Computed values

Crystal	Functional	Remark	Result
Mo(NH)I4* → Mo(HI)NI3* on the Mo/N-terminated β-Mo2N(001) surface	optB88-vdW//rev-vdW-DF2	this method puts whole depositions too far uphill; a pose with a barely broken bond is lower; close to its periodic image, so may depend on the cell's size; a bond is so stretched that an adsorbate may be little more than its pieces	reaction energy at infinite separation of the adsorbed species 1.81 eV
gas-phase dissociative electron attachment e⁻ + TaCl4(StBu) → TaCl4⁻ + StBu	B2GP-PLYP-D3(BJ)//ωB97X-D3(BJ)	not checked against measurements; a ground state's spin is unsure	0 K thermochemical limit for the reaction 1.22 eV